Simulation summary

alpha-quartz SiO2, point defect C(Si), charge 0, C2 symmetry, atom: the defect's C, with 4 O as neighbours by r2SCAN → on-site force constant along the stiffest axis (all other atoms fixed) 42.2 eV/Å², intermediate principal value of the onsite force-constant tensor Φ_ii (all other atoms clamped) 37.8 eV/Å², self-force constant along the softest principal axis with the rest of the lattice frozen 37.6 eV/Å²
gas-phase dissociation SiMe2(OH) → SiMe2 + OH by ωB97M-V//ωB97X-D3(BJ) (remark: not checked against measurements) → BDE at 0 K 4.18 eV
the reaction 1/2 [IrCl3]2(g) + 1/2 SiH3CH3(g) → Ir(s) + 1/2 SiCl3CH3(g) + 3/2 HCl(g) by rev-vdW-DF2 (remark: this method missed its lab check, putting depositions too far uphill) → reaction energy without zero-point or thermal corrections -3.22 eV, Gibbs free energy of reaction at 200 °C and 1 bar partial pressure of each gas -3.81 eV, Gibbs free energy of reaction at 300 °C and 1 bar partial pressure of each gas -3.93 eV, Gibbs free energy of reaction at 400 °C and 1 bar partial pressure of each gas -4.04 eV
loss of one F atom from adsorbed NbF5 to the surface, forming NbF4* and F*, on Si-terminated NbSi2(10-12) by r2SCAN+rVV10//rev-vdW-DF2 (remark: this method puts whole depositions too far uphill) → reaction energy relative to isolated adsorbed species, without coadsorbate interactions -0.67 eV